1. monoclinic Al₂GeSiO₇ (Cm, No. 8): DFT (PBEsol) (remark: doubtful) harmonic average of the effective mass of holes over crystal directions 1.862 m0
2. trigonal CsAu₃O₂ (P3̄m1, No. 164): TPSS harmonic average of the effective mass of holes over crystal directions 0.643 m0
3. ZnSnBr₆, two-dimensional structure, isotropic in-plane strain of +2%: PW91 (remark: doubtful) harmonic average of the effective mass of holes over crystal directions 3.624 m0
4. vacancy-ordered double perovskite Cs₂HfCl₆, under biaxial strain of -1.5% in the (110) plane: DFT (PBEsol) (remark: doubtful) harmonic average of the effective mass of holes over crystal directions 1.775 m0